| crystal | case | functional | remark | solution energy (taking up rutile TiO2 and giving off monoclinic HfO2) [eV per Ti] | change on doping in the vacuum-level step (face near the dopants minus far face) [eV] |
|---|---|---|---|---|---|
| Pca2_1 Hf0.5Zr0.5O2 (010) slab in vacuum (6 cation layers) | polar axis c, Hf and Zr in alternate planes, 2×1 cell, bare, doped with 1 Ti for Hf per 53 Å² cell, dopants in the outermost cation layer | PBEsol on r2SCAN+rVV10 geometries | not checked against measurements | -0.605 | -0.17 |